Simulation summary

r²SCAN run on HfAu3Al intermetallic in Pm-3m, #221 finished: states at the Fermi level = 0.45 per eV per atom
r²SCAN run on Zr4Fe3Rh in Pmmm finished: states at the Fermi level = 0.77 per eV per atom
r²SCAN+rVV10 run on La5BiSb4 in Immm finished: states at the Fermi level = 0.075 per eV per atom
r²SCAN+rVV10 run on La3GaSb (lanthanum gallium antimonide) in P2_1/m, #11 finished: states at the Fermi level = 0.45 per eV per atom
r²SCAN run on SrPt6Ga12 intermetallic in R-3m, #166 finished: states at the Fermi level = 0.16 per eV per atom
r²SCAN run on Fe5CoPt2 intermetallic in I4/mmm, #139 finished: states at the Fermi level = 0.59 per eV per atom
r²SCAN run on CuNiTe (copper nickel telluride) in F-43m, #216 finished: states at the Fermi level = 0.51 per eV per atom
r²SCAN run on NpMoC2 (neptunium molybdenum carbide) in Pnma, #62 finished: states at the Fermi level = 0.45 per eV per atom
r²SCAN run on Ni2SnTe in P-6m2 finished: states at the Fermi level = 0.43 per eV per atom
r²SCAN+U run on Sr2NiO4 in Fd-3m finished: states at the Fermi level = 0.49 per eV per atom
r²SCAN run on Ti4GeSi3 in P21/m finished: states at the Fermi level = 0.23 per eV per atom
r²SCAN run on Pd8SnSb2 (palladium tin antimonide) in Cm, #8 finished: states at the Fermi level = 0.37 per eV per atom
r²SCAN run on Y2Rh3IrSi4 (yttrium rhodium iridium silicide) in P-4m2, #115 finished: states at the Fermi level = 0.53 per eV per atom
r²SCAN run on UCr6P4 in Pmmn finished: states at the Fermi level = 0.48 per eV per atom
r²SCAN run on Ta2RhPt intermetallic in Cmmm, #65 finished: states at the Fermi level = 0.64 per eV per atom
r²SCAN+rVV10 run on Ca2Bi3 intermetallic in Pnna, #52 finished: states at the Fermi level = 0.25 per eV per atom
r²SCAN run on ScMnSi (scandium manganese silicide) in P4/nmm, #129 finished: states at the Fermi level = 0.69 per eV per atom
r²SCAN run on Er2Mo3Si4 (erbium molybdenum silicide) in P2_1/c, #14 finished: states at the Fermi level = 0.31 per eV per atom
r²SCAN run on C15 CaNi2 finished: states at the Fermi level = 0.74 per eV per atom
r²SCAN run on Ti2PdZn8 intermetallic in C2/m, #12 finished: states at the Fermi level = 0.38 per eV per atom
r²SCAN run on CrZr2Se4 (chromium zirconium selenide) in C2/m, #12 finished: states at the Fermi level = 0.34 per eV per atom
r²SCAN run on Ti6IrHg in Pm-3 finished: states at the Fermi level = 0.77 per eV per atom
r²SCAN+U run on lanthanum manganite (LaMnO3) in P6_3/mmc, #194 finished: states at the Fermi level = 0.017 per eV per atom
r²SCAN run on PdPtCuGe (palladium platinum copper germanide) in F-43m, #216 finished: states at the Fermi level = 0.45 per eV per atom